First-principles data

compound  symmetry  system  method  remark  result
palladium tetrafluoride  I4₁md  -  HSE06  -  lattice parameter along the a axis 6.578 Å; unit-cell parameter c 6.049 Å
InAl₅P₆  C222  neutral Al vacancy (V_{Al}) (site 2 of 3), simulation box of 24 atoms  HSE06  doubtful: the cell, or its vacuum, may be too small for this result  computed widest gap in the density of states around E_F 1.571 eV
K2NiF4-type Ba₂ZrO₄(100) surface  -  6.3 Å thick  PET-OMAD-S (machine-learned potential)  -  E_surf 0.99 J m⁻²
Ga₂SbS₄  I4/m  Sb-site As (As_{Sb}), 1 in every 4 substituted  r2SCAN  -  lattice parameter along the a axis 7.342 Å; unit-cell parameter c 6.095 Å; mean distance between the dopant and its 4 nearest neighbours 2.610 Å; atomic volume change ΔΩ/Ω_0 -1.354 %
InGa2B2N5  P1  -  r2SCAN  -  effective mass of electrons 0.31 m₀
In₅Te₂SeS₂  C2/m  neutral S self-interstitial (Sᵢ), relative to the pure elements, supercell of 30 atoms  PBEsol  -  ΔE_f 0.77 eV
BaPb₂S₃  P-3m1  neutral Pb vacancy (V_{Pb}), simulation box of 24 atoms  mBJ  -  computed widest gap in the density of states around E_F 1.720 eV; computed energy gap between occupied and unoccupied states 0.544 eV
CaNb6Sn6  P6/mmm  Bi substituting for Sn (site 2 of 3), 1 in 18  r2SCAN+rVV10  -  density of electronic states g(E) within roughly 0.4 eV on either side of the Fermi level 0.456 states/eV per atom
MgZn₅Te₆  P3m1  Te-site Sb (Sb_{Te}) (site 5 of 6), 1 in every 18 substituted  r2SCAN  doubtful  total spin magnetic moment of the cell 0.334 μB; largest atomic spin magnetic moment 0.057 μB
Zr4PtCu  I422  (100) surface, 10.0 Å film  r2SCAN+SOC  doubtful: it includes the strain energy of another functional's geometry  E_surf 1.93 J m⁻²
Ta₈PdIr₂₃  P4/mmm  -  r2SCAN  -  lattice parameter along the a axis 7.810 Å; unit-cell parameter c 7.777 Å
LiH₂AsOF₆  Imma  Li-site Mn (Mn_{Li}), 1 in every 4 substituted  r2SCAN  -  computed energy gap between occupied and unoccupied states 0.773 eV
BaMg2Au2  I4/mmm  Ag substituting for Au, 1 in 10  BLYP  -  density of electronic states g(E) within roughly 0.4 eV on either side of the Fermi level 0.503 states/eV per atom
KAgSe(100) surface  P4/nmm  17.8 Å thick  TM  doubtful: it includes the strain energy of another functional's geometry  E_surf 0.45 J m⁻²
Al₅P₄Sb  I-4  -  SevenNet-0 (machine-learned potential)  -  average volume per atom 22.1 Å^3/atom
In₂Al₂NP₃  Pmm2  P-site C (C_{P}) (site 1 of 2), 1 in every 12 substituted  r2SCAN+D3(BJ)  doubtful: the moment doesn't fit the electron count, so bands are partly filled on this k-mesh  total spin magnetic moment of the cell 0.757 μB; largest atomic spin magnetic moment 0.101 μB